DFT results

Zr3AuAl3Ge2 (space group P-62m) | DFT (r2SCAN) | formation energy: -0.63 eV/atom
Ir1 La4 S2 Te1 (space group P2/m) | r²SCAN+rVV10 | formation energy: -1.80 eV/atom
Ga4 Mn1 Ni1 Sc2 (space group Amm2) | DFT (r2SCAN) | formation energy: -0.56 eV/atom
gold diantimonide (AuSb2) (space group P-3m1) | r²SCAN+rVV10 | formation energy: -0.02 eV/atom [measured: AuSb2 (Pa-3): formation enthalpy = -19.5 kJ/mol (298 K)]